Simulation summary

## AgCe3K4S8 in R-3m, #166
r²SCAN+rVV10 results
4d-projected local density of states at the Fermi level per eV per silver atom: 0.010
5d-projected local density of states at the Fermi level per eV per cerium atom: 0.009
4f-projected local density of states at the Fermi level per eV per cerium atom: 4.82
3p-projected local density of states at the Fermi level per eV per sulfur atom: 0.006

## AsNaS2 in P21/c, #14
HSE06 with spin–orbit coupling results
intrinsic conductivity per unit relaxation time (σ/τ) along the best-conducting principal axis at T = 900 K: 6.4e-05 ×10¹⁸ per Ω m s
second-largest principal value of intrinsic σ/τ at 900 K: 2.2e-05 ×10¹⁸ per Ω m s
σ3/τ (undoped, 900 K): 8.2e-06 ×10¹⁸ per Ω m s